First-principles data

[r2SCAN] germanium in Fd-3m, 60° perfect dislocation, Burgers vector 1/2⟨110⟩, line along ⟨110⟩, glide plane (111), core structure: glide set, with a 5/7 ring and a single period, dipole array with cores 20 Å apart (remark: not checked against measurements; the cell has little or no gap, so it may not be converged): shortest Ge-Ge bond length at the dislocation core = 2.38 Å, longest Ge–Ge bond length in the core = 2.66 Å